## Rb2Tl3AgBr6 (space group C2/m)
r2SCAN+rVV10 results
mean Bader charge (Rb): 0.83 e
mean Bader charge (Tl): 0.66 e
mean Bader charge (Ag): 0.53 e
mean Bader charge (Br): -0.69 e

## CaIrZnIn (space group Cmc2₁)
r²SCAN results
mean Bader charge (Ca): 1.39 e
mean Bader charge (Ir): -1.54 e
mean Bader charge (Zn): 0.06 e
mean Bader charge (In): 0.10 e

## Pb₃Mg₃(TeO₆)(PO₄)₂ (space group P321)
r²SCAN results
mean Bader charge (Pb): 1.49 e
mean Bader charge (Mg): 1.76 e
mean Bader charge (P): 3.86 e
mean Bader charge (Te): 3.46 e
mean Bader charge (O): -1.50 e

## Ca₂Ni₃AlGe₄ (space group P4̄m2)
r²SCAN results
mean Bader charge (Ca): 1.38 e
mean Bader charge (Ni): -0.48 e
mean Bader charge (Al): 1.70 e
mean Bader charge (Ge): -0.76 e

## C₈H₁₁NO₂S (space group P1̄)
r2SCAN+rVV10 results
mean Bader charge (C): 0.00 e
mean Bader charge (H): 0.10 e
mean Bader charge (O): -1.40 e
mean Bader charge (N): -1.46 e
mean Bader charge (S): 3.16 e

## Mg4Pt5Ga (space group P4/mmm)
r²SCAN results
mean Bader charge (Mg): 1.62 e
mean Bader charge (Pt): -1.48 e
mean Bader charge (Ga): 0.90 e

## K₃LaP₂S₈ (space group P2₁/c)
r2SCAN+rVV10 results
mean Bader charge (K): 0.85 e
mean Bader charge (La): 1.93 e
mean Bader charge (P): 1.65 e
mean Bader charge (S): -0.97 e

## Li₂BaSiS₄ (space group I4̄2m)
r²SCAN results
mean Bader charge (Li): 0.90 e
mean Bader charge (Ba): 1.51 e
mean Bader charge (Si): 2.71 e
mean Bader charge (S): -1.50 e

## CoSbS₂ (space group R3̄m)
r²SCAN results
mean Bader charge (Co): 0.80 e
mean Bader charge (Sb): 0.43 e
mean Bader charge (S): -0.62 e

## C₆H₁₀EuN₃O₁₁P₂ (space group C2/c)
r2SCAN+rVV10 results
mean Bader charge (Eu): 2.28 e
mean Bader charge (C): 0.52 e
mean Bader charge (P): 3.67 e
mean Bader charge (O): -1.21 e
mean Bader charge (N): -0.57 e
mean Bader charge (H): 0.22 e

## La₂FeC₂ (space group C2/m)
r²SCAN results
mean Bader charge (La): 1.47 e
mean Bader charge (Fe): 0.33 e
mean Bader charge (C): -1.63 e

## SrCa6Zn2 (space group C2/m)
r²SCAN results
mean Bader charge (Sr): 1.11 e
mean Bader charge (Ca): 0.82 e
mean Bader charge (Zn): -3.01 e

## Ag4Ge2Te5 (space group R-3m)
r2SCAN+rVV10 results
mean Bader charge (Ag): 0.14 e
mean Bader charge (Ge): 0.45 e
mean Bader charge (Te): -0.29 e

## ScGa (space group I4₁/amd)
r²SCAN results
mean Bader charge (Sc): 1.51 e
mean Bader charge (Ga): -1.51 e

## SrMg₄Ga₂ (space group Cmmm)
r²SCAN results
mean Bader charge (Sr): 1.35 e
mean Bader charge (Mg): 0.81 e
mean Bader charge (Ga): -2.29 e

## Zr₂AlN MAX phase
r²SCAN results
mean Bader charge (Zr): 1.46 e
mean Bader charge (Al): -0.97 e
mean Bader charge (N): -1.95 e